Computed values

According to rev-vdW-DF2, NbBr5 adsorbed on Si-terminated NbSi2(10-12) precovered with 6.5 Br per nm² (1.53 nm² cell) (remark: the surface itself rearranges) has a longest intra-adsorbate Nb-Br bond length of 2.50 Å.